{"formula": "underdense amorphous InGaZnO4 of density 5.24 g/cm³", "case": "In atom (bonded to 5 O; 3.39 Å from the defect) at an O vacancy holding two H (charge 0; as two H on metals; the missing O was bonded to 2 Ga and 1 Zn; nearest metals Ga at 1.9 Å, Zn at 2.1 Å, Ga at 2.2 Å, In at 3.4 Å and Ga at 3.7 Å)", "xc": "r²SCAN", "remark": "not checked against measurements; a learned potential made the glass; with the core hole its sign may differ", "initial-state In 1s core-level binding energy shift relative to the In average in the defect-free film [eV]": -0.04, "initial-state contribution to the In 1s binding energy shift, referenced to the same atom with no defect present [eV]": 0.07}
{"formula": "amorphous oxide of In and Zn in the atomic ratio 1:2", "case": "In atom (with a share of the trapped electrons; neighbours O at 2.15, 2.16, 2.16, 2.33 and 2.37 Å; nearest metal Zn at 2.76 Å; 2.1 Å from the defect) at an O vacancy (charge 0; the missing O was bonded to 2 In and 2 Zn; nearest metals Zn at 1.7 Å, In at 1.8 Å, In at 2.1 Å, Zn at 2.9 Å and Zn at 3.5 Å)", "xc": "r²SCAN", "remark": "not checked against measurements; a learned potential made the glass; it may ionize in a larger cell; with the core hole its sign may differ", "initial-state In 1s core-level binding energy shift relative to the In average in the defect-free film [eV]": 0.29, "initial-state contribution to the In 1s binding energy shift, referenced to the same atom with no defect present [eV]": 0.42}
{"formula": "amorphous In-Ga-Zn-O (In:Ga:Zn = 4:2:3)", "case": "In atom (bonded to 5 O; 2.38 Å from the defect) at an O vacancy (charge +2; the missing O was bonded to 3 In; nearest metals In at 2.3 Å, In at 2.4 Å, In at 2.7 Å, Ga at 3.0 Å and Zn at 3.1 Å)", "xc": "r²SCAN", "remark": "not checked against measurements; a learned potential made the glass; includes a lasting rearrangement of the glass; without the cell's charged background, about 0.2 eV higher per unit of positive charge; with the core hole its sign may differ", "initial-state In 1s core-level binding energy shift relative to the In average in the defect-free film [eV]": 0.54, "initial-state contribution to the In 1s binding energy shift, referenced to the same atom with no defect present [eV]": 0.53}
{"formula": "amorphous In-Ga-Zn oxide (In:Ga:Zn = 10:1:1)", "case": "In atom (bonded to 6 O; 3.86 Å from the defect) at an O vacancy (charge 0; the missing O was bonded to 3 In; nearest metals In at 1.5 Å, In at 1.9 Å, In at 2.6 Å, In at 3.0 Å and In at 3.5 Å)", "xc": "r²SCAN", "remark": "not checked against measurements; a learned potential made the glass; with the core hole its sign may differ", "initial-state In 1s core-level binding energy shift relative to the In average in the defect-free film [eV]": -0.22, "initial-state contribution to the In 1s binding energy shift, referenced to the same atom with no defect present [eV]": 0.15}
{"formula": "amorphous oxide of In and Zn in the atomic ratio 2:1", "case": "In atom (bonded to 5 O; 2.53 Å from the defect) at an O vacancy holding one H (charge -1; as H on metal; the missing O was bonded to 3 In and 1 Zn; nearest metals Zn at 1.8 Å, In at 1.8 Å, In at 2.2 Å, Zn at 2.9 Å and In at 3.2 Å)", "xc": "r²SCAN", "remark": "not checked against measurements; a learned potential made the glass; it may ionize in a larger cell; metals trap two of the electrons, and in HSE06 such forms are almost never as stable as charge +1; without the cell's charged background, about 0.2 eV higher per unit of positive charge; with the core hole its sign may differ", "initial-state In 1s core-level binding energy shift relative to the In average in the defect-free film [eV]": -0.38, "initial-state contribution to the In 1s binding energy shift, referenced to the same atom with no defect present [eV]": -0.28}
{"formula": "amorphous In-Ga-Zn-O (In:Ga:Zn = 1:3:2)", "case": "In atom (neighbours O at 2.01, 2.12, 2.17 and 2.59 Å; H at 1.69 Å; nearest metal Ga at 3.07 Å; 1.7 Å from the defect) at an O vacancy holding two H (charge 0; as two H on metals; the missing O was bonded to 2 In and 1 Ga; nearest metals In at 1.8 Å, Ga at 1.8 Å, In at 2.3 Å, Ga at 3.1 Å and Ga at 3.2 Å)", "xc": "r²SCAN", "remark": "not checked against measurements; a learned potential made the glass; with the core hole its sign may differ", "initial-state In 1s core-level binding energy shift relative to the In average in the defect-free film [eV]": 0.35, "initial-state contribution to the In 1s binding energy shift, referenced to the same atom with no defect present [eV]": 0.15}
{"formula": "amorphous In2O3", "case": "In atom (bonded to 5 O; 2.68 Å from the defect) at interstitial H (charge -1; as a hydroxyl; nearest metals In at 2.7 Å, In at 2.8 Å, In at 2.9 Å, In at 3.0 Å and In at 3.1 Å)", "xc": "r²SCAN", "remark": "not checked against measurements; a learned potential made the glass; it may ionize in a larger cell; metals trap two of the electrons, and in HSE06 such forms are almost never as stable as charge +1; without the cell's charged background, about 0.2 eV higher per unit of positive charge; with the core hole its sign may differ", "initial-state In 1s core-level binding energy shift relative to the In average in the defect-free film [eV]": 0.27, "initial-state contribution to the In 1s binding energy shift, referenced to the same atom with no defect present [eV]": 0.23}
{"formula": "amorphous In-Ga-Zn-O (In:Ga:Zn = 3:2:1)", "case": "In atom (bonded to 6 O; 3.52 Å from the defect) at interstitial H (charge -1; as a hydroxyl; nearest metals Ga at 2.4 Å, Zn at 2.6 Å, In at 2.7 Å, Ga at 2.8 Å and In at 2.9 Å)", "xc": "r²SCAN", "remark": "not checked against measurements; a learned potential made the glass; it may ionize in a larger cell; metals trap two of the electrons, and in HSE06 such forms are almost never as stable as charge +1; without the cell's charged background, about 0.2 eV higher per unit of positive charge; with the core hole its sign may differ", "initial-state In 1s core-level binding energy shift relative to the In average in the defect-free film [eV]": 0.10, "initial-state contribution to the In 1s binding energy shift, referenced to the same atom with no defect present [eV]": 0.02}
{"formula": "amorphous In-Ga-Zn-O (In:Ga:Zn = 4:1:1)", "case": "In atom (bonded to 5 O; 3.45 Å from the defect) at an O vacancy (charge +2; the missing O was bonded to 3 In and 1 Zn; nearest metals Zn at 2.1 Å, In at 2.4 Å, In at 2.7 Å, In at 2.8 Å and Ga at 3.2 Å)", "xc": "r²SCAN", "remark": "not checked against measurements; a learned potential made the glass; includes a lasting rearrangement of the glass; without the cell's charged background, about 0.2 eV higher per unit of positive charge; with the core hole its sign may differ", "initial-state In 1s core-level binding energy shift relative to the In average in the defect-free film [eV]": -0.06, "initial-state contribution to the In 1s binding energy shift, referenced to the same atom with no defect present [eV]": 0.08}
{"formula": "amorphous In-Ga-Zn-O (In:Ga:Zn = 5:1:6)", "case": "In atom (bonded to 6 O; 2.87 Å from the defect) at interstitial H (charge -1; as H on metal; nearest metals Zn at 1.7 Å, Zn at 1.7 Å, Zn at 1.8 Å, In at 2.9 Å and Zn at 3.3 Å)", "xc": "r²SCAN", "remark": "not checked against measurements; a learned potential made the glass; usually not the lowest form at this charge; includes a lasting rearrangement of the glass; without the cell's charged background, about 0.2 eV higher per unit of positive charge; with the core hole its sign may differ", "initial-state In 1s core-level binding energy shift relative to the In average in the defect-free film [eV]": -0.18, "initial-state contribution to the In 1s binding energy shift, referenced to the same atom with no defect present [eV]": 0.02}
{"formula": "amorphous In-Ga-Zn-O (In:Ga:Zn = 3:1:2)", "case": "In atom (bonded to 6 O; 3.44 Å from the defect) at an O vacancy holding one H (charge +1; as H on metal; the missing O was bonded to 3 In and 1 Zn; nearest metals Zn at 1.7 Å, In at 2.2 Å, In at 2.5 Å, In at 2.6 Å and In at 3.4 Å)", "xc": "r²SCAN", "remark": "not checked against measurements; a learned potential made the glass; includes a lasting rearrangement of the glass; without the cell's charged background, about 0.2 eV higher per unit of positive charge; with the core hole its sign may differ", "initial-state In 1s core-level binding energy shift relative to the In average in the defect-free film [eV]": -0.18, "initial-state contribution to the In 1s binding energy shift, referenced to the same atom with no defect present [eV]": -0.06}
{"formula": "amorphous oxide of In and Zn in the atomic ratio 1:5", "case": "In atom (bonded to 4 O and 1 H; to 5 O without the defect; 2.11 Å from the defect) at an O vacancy holding two H (charge +2; as one H on metal and a hydroxyl; the missing O was bonded to 1 In and 3 Zn; nearest metals Zn at 1.9 Å, Zn at 2.2 Å, In at 2.3 Å, Zn at 2.8 Å and Zn at 3.1 Å)", "xc": "r²SCAN", "remark": "not checked against measurements; a learned potential made the glass; without the cell's charged background, about 0.2 eV higher per unit of positive charge; with the core hole its sign may differ", "initial-state In 1s core-level binding energy shift relative to the In average in the defect-free film [eV]": 0.32, "initial-state contribution to the In 1s binding energy shift, referenced to the same atom with no defect present [eV]": 0.19}
{"formula": "amorphous In-Ga-Zn-O (In:Ga:Zn = 1:1:4)", "case": "In atom (neighbours O at 2.13, 2.15, 2.18, 2.22, 2.32 and 2.36 Å; nearest metal Ga at 2.89 Å), sample 4, generated by quenching, no defect introduced", "xc": "r²SCAN", "remark": "not checked against measurements; a learned potential made the glass", "initial-state In 1s core-level binding energy shift relative to the In average in the defect-free film [eV]": 0.03}
{"formula": "amorphous In-Ga-Zn-O (In:Ga:Zn = 3:1:1)", "case": "In atom (bonded to 5 O; 3.52 Å from the defect) at an O vacancy (charge +2; the missing O was bonded to 3 In; nearest metals In at 2.6 Å, In at 2.6 Å, In at 2.7 Å, In at 3.1 Å and In at 3.5 Å)", "xc": "r²SCAN", "remark": "not checked against measurements; a learned potential made the glass; without the cell's charged background, about 0.2 eV higher per unit of positive charge; with the core hole its sign may differ", "initial-state In 1s core-level binding energy shift relative to the In average in the defect-free film [eV]": 0.39, "initial-state contribution to the In 1s binding energy shift, referenced to the same atom with no defect present [eV]": 0.15}
{"formula": "amorphous In-Ga-Zn-O (In:Ga:Zn = 2:1:2)", "case": "In atom (bonded to 5 O; 3.33 Å from the defect) at an O vacancy holding one H (charge -1; as H on metal; the missing O was bonded to 2 Ga and 1 Zn; nearest metals Zn at 1.7 Å, Ga at 1.8 Å, Ga at 2.6 Å, Zn at 2.9 Å and In at 3.2 Å)", "xc": "r²SCAN", "remark": "not checked against measurements; a learned potential made the glass; it may ionize in a larger cell; metals trap two of the electrons, and in HSE06 such forms are almost never as stable as charge +1; includes a lasting rearrangement of the glass; without the cell's charged background, about 0.2 eV higher per unit of positive charge; with the core hole its sign may differ", "initial-state In 1s core-level binding energy shift relative to the In average in the defect-free film [eV]": 0.35, "initial-state contribution to the In 1s binding energy shift, referenced to the same atom with no defect present [eV]": -0.07}
{"formula": "amorphous In-Ga-Zn-O (In:Ga:Zn = 2:2:1)", "case": "In atom (bonded to 5 O and 1 H; to 5 O without the defect; 2.00 Å from the defect) at interstitial H (charge -1; as H on metal; nearest metals In at 1.9 Å, In at 2.0 Å, Zn at 2.5 Å, Ga at 2.7 Å and Zn at 3.1 Å)", "xc": "r²SCAN", "remark": "not checked against measurements; a learned potential made the glass; usually not the lowest form at this charge; includes a lasting rearrangement of the glass; without the cell's charged background, about 0.2 eV higher per unit of positive charge; with the core hole its sign may differ", "initial-state In 1s core-level binding energy shift relative to the In average in the defect-free film [eV]": -0.03, "initial-state contribution to the In 1s binding energy shift, referenced to the same atom with no defect present [eV]": 0.20}
{"formula": "amorphous In-Ga-Zn-O (In:Ga:Zn = 2:3:1)", "case": "In atom (with a share of the trapped electrons; neighbours O at 2.10, 2.14, 2.25 and 2.41 Å; nearest metal Ga at 2.60 Å; 4.86 Å from the defect) at interstitial H (charge -1; as a hydroxyl; nearest metals Ga at 2.5 Å, In at 2.5 Å, Ga at 2.6 Å, Ga at 3.0 Å and Ga at 3.0 Å)", "xc": "r²SCAN", "remark": "not checked against measurements; a learned potential made the glass; it may ionize in a larger cell; metals trap two of the electrons, and in HSE06 such forms are almost never as stable as charge +1; without the cell's charged background, about 0.2 eV higher per unit of positive charge; with the core hole its sign may differ", "initial-state In 1s core-level binding energy shift relative to the In average in the defect-free film [eV]": -0.02, "initial-state contribution to the In 1s binding energy shift, referenced to the same atom with no defect present [eV]": -0.48}
{"formula": "amorphous In-Zn oxide (In:Zn = 5:1)", "case": "In atom (bonded to 6 O; 4.00 Å from the defect) at interstitial H (charge -1; as a hydroxyl; nearest metals In at 2.4 Å, In at 2.7 Å, In at 2.7 Å, In at 2.7 Å and In at 2.8 Å)", "xc": "r²SCAN", "remark": "not checked against measurements; a learned potential made the glass; it may ionize in a larger cell; metals trap two of the electrons, and in HSE06 such forms are almost never as stable as charge +1; without the cell's charged background, about 0.2 eV higher per unit of positive charge; with the core hole its sign may differ", "initial-state In 1s core-level binding energy shift relative to the In average in the defect-free film [eV]": -0.34, "initial-state contribution to the In 1s binding energy shift, referenced to the same atom with no defect present [eV]": 0.03}
{"formula": "amorphous In-Ga-Zn oxide (In:Ga:Zn = 2:1:3)", "case": "In atom (neighbours O at 2.10, 2.14, 2.17, 2.21, 2.29 and 2.51 Å; nearest metal Zn at 2.90 Å; 2.34 Å from the defect) at interstitial H (charge +1; as a hydroxyl; nearest metals Zn at 2.3 Å, In at 2.3 Å, Zn at 2.4 Å, Ga at 2.7 Å and Zn at 3.0 Å)", "xc": "r²SCAN", "remark": "not checked against measurements; a learned potential made the glass; without the cell's charged background, about 0.2 eV higher per unit of positive charge; with the core hole its sign may differ", "initial-state In 1s core-level binding energy shift relative to the In average in the defect-free film [eV]": 0.40, "initial-state contribution to the In 1s binding energy shift, referenced to the same atom with no defect present [eV]": 0.39}
{"formula": "amorphous oxide of In and Ga in the atomic ratio 3:1", "case": "In atom (neighbours O at 2.06, 2.07, 2.11, 2.19 and 2.26 Å; nearest metal Ga at 3.04 Å), sample 4, generated by quenching, no defect introduced", "xc": "r²SCAN", "remark": "not checked against measurements; a learned potential made the glass", "initial-state In 1s core-level binding energy shift relative to the In average in the defect-free film [eV]": 0.15}
{"formula": "amorphous oxide of In and Zn in the atomic ratio 1:3", "case": "In atom (bonded to 5 O; 2.66 Å from the defect) at interstitial H (charge -1; as a hydroxyl; nearest metals In at 2.3 Å, Zn at 2.4 Å, Zn at 2.6 Å, In at 2.7 Å and Zn at 2.7 Å)", "xc": "r²SCAN", "remark": "not checked against measurements; a learned potential made the glass; it may ionize in a larger cell; metals trap two of the electrons, and in HSE06 such forms are almost never as stable as charge +1; without the cell's charged background, about 0.2 eV higher per unit of positive charge; with the core hole its sign may differ", "initial-state In 1s core-level binding energy shift relative to the In average in the defect-free film [eV]": 0.28, "initial-state contribution to the In 1s binding energy shift, referenced to the same atom with no defect present [eV]": 0.32}
{"formula": "amorphous oxide of In and Zn in the atomic ratio 1:1", "case": "In atom (neighbours O at 2.08, 2.09, 2.11, 2.13 and 2.16 Å; nearest metal Zn at 3.12 Å; 2.65 Å from the defect) at interstitial H (charge +1; as a hydroxyl; nearest metals Zn at 2.4 Å, In at 2.5 Å, Zn at 2.6 Å, In at 2.7 Å and Zn at 2.7 Å)", "xc": "r²SCAN", "remark": "not checked against measurements; a learned potential made the glass; includes a lasting rearrangement of the glass; without the cell's charged background, about 0.2 eV higher per unit of positive charge; with the core hole its sign may differ", "initial-state In 1s core-level binding energy shift relative to the In average in the defect-free film [eV]": 0.06, "initial-state contribution to the In 1s binding energy shift, referenced to the same atom with no defect present [eV]": 0.30}
{"formula": "amorphous In-Ga-Zn-O (In:Ga:Zn = 5:1:3)", "case": "In atom (bonded to 6 O; 3.83 Å from the defect) at an O vacancy holding one H (charge -1; as H on metal; the missing O was bonded to 1 Ga and 2 Zn; nearest metals Zn at 2.0 Å, Zn at 2.0 Å, Ga at 2.1 Å, In at 2.6 Å and Ga at 3.3 Å)", "xc": "r²SCAN", "remark": "not checked against measurements; a learned potential made the glass; metals trap two of the electrons, and in HSE06 such forms are almost never as stable as charge +1; without the cell's charged background, about 0.2 eV higher per unit of positive charge; with the core hole its sign may differ", "initial-state In 1s core-level binding energy shift relative to the In average in the defect-free film [eV]": -0.38, "initial-state contribution to the In 1s binding energy shift, referenced to the same atom with no defect present [eV]": -0.03}
{"formula": "amorphous In-Ga-Zn-O (In:Ga:Zn = 2:1:1)", "case": "In atom (bonded to 5 O; 2.75 Å from the defect) at an O vacancy (charge 0; the missing O was bonded to 3 In and 1 Ga; nearest metals In at 1.5 Å, In at 1.9 Å, Ga at 2.4 Å, In at 2.8 Å and Zn at 3.2 Å)", "xc": "r²SCAN", "remark": "not checked against measurements; a learned potential made the glass; includes a lasting rearrangement of the glass; with the core hole its sign may differ", "initial-state In 1s core-level binding energy shift relative to the In average in the defect-free film [eV]": 0.05, "initial-state contribution to the In 1s binding energy shift, referenced to the same atom with no defect present [eV]": 0.48}
{"formula": "amorphous In-Ga-Zn-O (In:Ga:Zn = 1:1:2)", "case": "In atom (bonded to 5 O and 1 H; to 6 O without the defect; 2.28 Å from the defect) at an O vacancy holding two H (charge +2; as one H on metal and a hydroxyl; the missing O was bonded to 3 In and 1 Zn; nearest metals Zn at 1.9 Å, In at 2.0 Å, In at 2.3 Å, In at 2.9 Å and Zn at 3.7 Å)", "xc": "r²SCAN", "remark": "not checked against measurements; a learned potential made the glass; without the cell's charged background, about 0.2 eV higher per unit of positive charge; with the core hole its sign may differ", "initial-state In 1s core-level binding energy shift relative to the In average in the defect-free film [eV]": 0.89, "initial-state contribution to the In 1s binding energy shift, referenced to the same atom with no defect present [eV]": 0.65}
{"formula": "amorphous In-Ga oxide (In:Ga = 1:1)", "case": "In atom (bonded to 6 O; 3.89 Å from the defect) at an O vacancy (charge 0; the missing O was bonded to 1 In and 3 Ga; nearest metals In at 1.5 Å, Ga at 1.6 Å, Ga at 2.7 Å, Ga at 2.7 Å and Ga at 3.1 Å)", "xc": "r²SCAN", "remark": "not checked against measurements; a learned potential made the glass; includes a lasting rearrangement of the glass; with the core hole its sign may differ", "initial-state In 1s core-level binding energy shift relative to the In average in the defect-free film [eV]": 0.35, "initial-state contribution to the In 1s binding energy shift, referenced to the same atom with no defect present [eV]": 0.04}